compound & space group & functional & remark & result \\
\hline
ScSiTe3 & P-31m & r2SCAN+rVV10 & - & electron density of states mass 1.4 m_e; effective density of conduction states at 300 K 4e+19 per cm³; distance to the next conduction band 0.64 eV; hole mass 0.46 m_e; hole density of states mass 1.2 m_e; effective density of valence states at 300 K 3.4e+19 per cm³ \\
NiW & P2$_1$/m, No. 11 & r²SCAN & - & volume 13 Å³ per atom \\
SbO$_2$F & Pnna, No. 52 & r²SCAN & - & electrons per atom (filled shells, F 2p) 5.6; band centre from the valence band top (filled shells, F 2p) -4.30 eV \\
CrCo5As & P4/mmm & r²SCAN & - & shear modulus 83.7 GPa; Young's modulus 213 GPa; Poisson ratio 0.27; density 8.36 g/cm³; hydrostatic bulk modulus 157 GPa; universal anisotropy index 0.86 \\
V$_4$YGd$_3$O$_{16}$ & C222, No. 21 & HSE & - & calculated band gap 4.5 eV \\
Y2Pd3Ge2 & C2/m & r²SCAN & - & mean Bader basin volume (Y) 15.3 Å³; mean Bader basin volume (Pd) 20.5 Å³; mean Bader basin volume (Ge) 19.4 Å³ \\
IrLaGeSi$_2$ & I4mm, No. 107 & r²SCAN & - & nearest neighbours (Ir–Si) 2.38 Å; nearest neighbours (Ir–Ge) 2.47 Å; nearest neighbours (La–Ge) 3.17 Å \\
AlRu$_2$Sc & P4/mmm, No. 123 & r²SCAN & - & states at the Fermi level per eV per atom of its element (Sc 3d) 0.23; states at the Fermi level per eV per atom of its element (Ru 4d) 1.35; states at the Fermi level per eV per atom of its element (Al 3p) 0.25 \\
Ta$_2$CoSr$_3$O$_9$ & P$\bar{3}$m1, No. 164 & r2SCAN+U & - & formation energy -3.1 eV per atom \\
C$_3$H$_2$N$_2$O$_3$ & P2$_1$/c, No. 14 & r2SCAN+rVV10 shifted to the HSE06 gap & - & refractive index at 589 nm (along b) 1.62; refractive index at 589 nm (nearly perpendicular to the ab plane) 1.65; refractive index at 589 nm (at 4° from a) 1.84 \\
NbRuPt2 & P4/mmm & r²SCAN & metallic, and in good metals electrons carry most of the heat & electronic thermal conductivity by Wiedemann Franz at 300 K 39 W/(m K); bulk over shear modulus 1.92; longitudinal sound speed 5.50 km/s; transverse sound speed 3.05 km/s; mean sound speed 3.40 km/s; Debye temperature 409 K; minimum lattice thermal conductivity 1.1 W/(m K) \\
Cu$_3$Er$_2$RbS$_5$ & Cmcm, No. 63 & r²SCAN & - & hole mass (along a) 0.73 m_e; hole mass (along c) 1.4 m_e; hole mass (along b) 2.9 m_e \\
K$_2$CsSb$_2$Br$_9$ & P$\bar{3}$m1, No. 164 & r2SCAN+rVV10 & - & nearest neighbours (Sb–Br) 2.66 Å; nearest neighbours (K–Br) 3.70 Å; nearest neighbours (Cs–Br) 3.88 Å \\
ZnAuRu & P4/nmm, No. 129 & r²SCAN & - & states at the Fermi level 0.44 per eV per atom \\
La6In2ON & Fm-3m & r2SCAN+rVV10 & - & mean Bader charge (La) 1.18 e; mean Bader charge (In) -1.87 e; mean Bader charge (O) -1.48 e; mean Bader charge (N) -1.87 e \\
Au2InGa2 & P21/m & r²SCAN & - & states at the Fermi level 0.28 per eV per atom \\
Co$_2$La$_2$O$_7$ & I$\bar{4}$, No. 82 & r2SCAN+U & - & field gradient Vzz (La) -20.3 ×10²¹ V/m²; field gradient's asymmetry (La) 0.35; quadrupole coupling size (La) 101 MHz; highest NQR line (La) 21.4 MHz; field gradient Vzz (Co) 8.61 ×10²¹ V/m²; field gradient's asymmetry (Co) 0.09 \\
MnCuK$_2$Cl$_5$ & Cmc2$_1$, No. 36 & r2SCAN+U+rVV10 & - & energy above hull 17 meV/atom; density 2.89 g/cm³ \\
Ir$_3$Fe & C2/m, No. 12 & r²SCAN & - & volume 14 Å³ per atom \\
InRhBa & Pnma, No. 62 & r²SCAN & - & field gradient Vzz (Ba) 6.85 ×10²¹ V/m²; field gradient's asymmetry (Ba) 0.79; quadrupole coupling size (Ba) 39.1 MHz; highest NQR line (Ba) 21.5 MHz; field gradient Vzz (Rh) -5.64 ×10²¹ V/m²; field gradient's asymmetry (Rh) 0.40 \\
CuMg$_{11}$Y & C2/m, No. 12 & r²SCAN & - & elastic constant (C46) 1.1 GPa \\
CaV2O4 & P21/m & r2SCAN+U & - & gap slope with pressure -9.3 meV/GPa; calculated gap slope with log volume 1.23 eV; calculated least direct gap slope with log volume 1.74 eV; log moment slope with log volume 0.27; hydrostatic bulk modulus 132 GPa \\
SnRhNiLaP & P4/nmm, No. 129 & r²SCAN & - & electrons per atom (filled shells, P 3p) 3.6; band centre from the Fermi level (filled shells, P 3p) -4.50 eV \\
V2CoRh9 & P4/mmm & HSE & - & calculated band gap 0.0 eV \\